compound, case, functional, Se 4p character of the added electron's orbital in the dissociated anion [%], "excess-electron orbital RMS radius, dissociated anion [angstrom]"
gaseous SeH(NiPr2), name: (diisopropylamido)hydridoselenium, ωB97M-V//ωB97X-D3(BJ), 96, 1.7